PBEsol run on (101)-oriented alpha-cristobalite SiO2 with 4.9 Q3 Si-OH surface sites per nm², band of the antisymmetric C-H stretch of CH2 bonded to C and N (one mode per cell) at the reacting site after the step O-H* + SiMe3(NEt2) → O-SiMe2(NEt2)* + CH4, 1.6 nm² cell (remark: not checked against measurements; the product may have lower forms; rough, from few k-points) finished: absolute IR intensity A per cell (E ∥ surface, both directions summed) = 2.8 km/mol